| formula | symmetry | case | theory | density of states within about 0.2 eV of the Fermi energy [states/eV per atom] |
|---|---|---|---|---|
| BaSrPt | P3m1, no. 156 | (112̄0)-oriented surface, 8.8-Å-thick slab | rev-vdW-DF2 | 0.360 |